Calculated properties

Ba₂SrPbSe₄ (P2/m), +2.25% equibiaxial strain in (001) by DFT (r2SCAN) (remark: without LO-TO splitting) -> top optical phonon 139 cm⁻¹